DFT results

crystal & symmetry & system & observed & functional & remark & EA [eV] \\
\hline
SrCoGe2O6 & C2/c & (001) surface, 10.5 Å film & - & PBEsol & - & 3.79 \\
lutetium cobaltite perovskite(100) surface & Pnma, orthorhombic & 5.4 Å thick film & - & r2SCAN & - & 4.43 \\
CdHg4STe4 & Imm2 & (100) surface, 4.5 Å film & - & GAM & - & 3.70 \\
orthorhombic Ba2F6Pb(001) surface & Immm, orthorhombic & 12.8 Å thick film & - & PBEsol & - & 0.61 \\
α-SnO & P4/nmm & sheet, 3 layers & SnO (P4/nmm): electron affinity = 3.8 eV (printed film about 4 nm thick, UPS) & LDA & - & 4.02 \\
monoclinic IO2PbSb(110) surface & P21/m, monoclinic & 11.0 Å thick film & - & PBEsol & - & 3.56 \\
orthorhombic CdFHO(100) surface & Pmn21, orthorhombic & 12.1 Å thick film & - & LDA & - & 4.75 \\
orthorhombic barium nickel fluoride(010) surface & Cmc21, orthorhombic & 14.4 Å thick film & - & HSE06 & - & 2.76 \\
tetragonal Cs3O4Re(100) surface & I-42m, tetragonal & 13.4 Å thick film & - & PBEsol & - & 1.83 \\
Sr2NF & - & (001) film, about 13 Å thick, with H for the outermost F & - & PBEsol & - & 1.26 \\
tetragonal BrIKRb(110) surface & P4/mmm, tetragonal & 6.9 Å thick film & - & r2SCAN & - & 1.23 \\
W2S2SeTe & Cm & sheet, 2 layers & - & r2SCAN & doubtful & 5.06 \\
orthorhombic Pb3SeSn2Te4(100) surface & Imm2, orthorhombic & 8.9 Å thick film & - & HISS & - & 3.79 \\
monoclinic GaI4Y & C2/m, monoclinic & nanosheet, 3-layer stack & - & r2SCAN & - & 3.88 \\
orthorhombic GeSnTe2 & Pmc21, orthorhombic & nanosheet, 1 ML & - & HSE06 & doubtful & 3.07 \\
orthorhombic CdO2Zn(100) surface & Pna21, orthorhombic & 11.8 Å thick film & - & optPBE-vdW & - & 5.20 \\
tetragonal HgMg2Se4Zn(100) surface & I-42m, tetragonal & 8.9 Å thick film & - & PBEsol & - & 4.48 \\
tetragonal Mg2Te5Zn3(100) surface & I-4m2, tetragonal & 8.8 Å thick film & - & PBEsol & - & 3.49 \\
tetragonal Bi2MgNi2Zr(110) surface & I-42d, tetragonal & 10.9 Å thick film & - & HSE12s & - & 3.83 \\
Ga2TeSe & Pnma & sheet, 2 layers & - & PBEsol+D3 & - & 4.03 \\
tetragonal Lu2MoO6(101) surface & I-42m, tetragonal & 11.6 Å thick film & - & WC & - & 3.07 \\
orthorhombic rhodium sesquioxide(100) surface & Pbcn, orthorhombic & 7.2 Å thick film & - & r2SCAN & - & 4.15 \\
Hf4ZrSe10 & C2/m & sheet, 1 layer & - & LDA & - & 5.30 \\
hexagonal Ba2Cl2PTl(11-20) surface & P-6m2, hexagonal & 4.4 Å thick film & - & r2SCAN & - & 2.28 \\